* Mn7CuO8 (manganese copper oxide) [P4/mmm]: MACE-MPA-0 (machine-learned potential) (remark: not the ground state) volume 11.4 Å³/atom
* Ca2ScAgS4 (calcium scandium silver sulfide) [P2/m], +1.2% [100] uniaxial strain: HSE06 (remark: doubtful) mean electron mass 0.56 m_e